Computed values

bare amorphous HfO2, tricarbonyl(trimethylenemethane)ruthenium adsorbed on a full inhibitor layer of aniline (bound by aniline → C6H6N* + H*; 1.7 per nm²), 1.19 nm² cell | rev-vdW-DF2//r2SCAN+rVV10 (remark: not checked against measurements; one patch of a glass that a learned potential made) | non-dissociative adsorption energy (negative if bound) -0.64 eV
bare TiN(100), MoCl5 adsorbed on a full inhibitor layer of phenol (bound by phenol → C6H5O* + ½ H2; 5.6 per nm²), 1.78 nm² cell | rev-vdW-DF2//r2SCAN+rVV10 (remark: not checked against measurements; its electronic state is in doubt; the adsorbed precursor is ionized, so this holds only at about one per cell) | non-dissociative adsorption energy (negative if bound) -1.05 eV